First-principles data

r²SCAN run on cesium interstitial in methylated silica glass (SiCOH) with two methyls per three silicon atoms, charge state q = +1, lowest-energy site per supercell, averaged over supercells (remark: this method missed its lab check; the glass is a bond-switching model) finished: NN distance around Cs = 3.01 Å